We ran r2SCAN on neutral vanadium on the Ta site (site 2 of 3) in tetragonal TaVC2 (P4mm, tetragonal) (48-atom simulation cell) and found that its mean outward NN displacement Δr around the defect is -0.034 Å and its largest displacement magnitude among host-lattice atoms is 0.117 Å.